DFT results

HSE06 predicts that MgCuAs (Pnma) has a calculated minimum direct band gap of 0.57 eV and a calculated energy gap including spin-orbit interaction of 0.42 eV.
HSE06 gives Cs2BaP2O7 (P21/c) a calculated minimum direct band gap of 6.60 eV.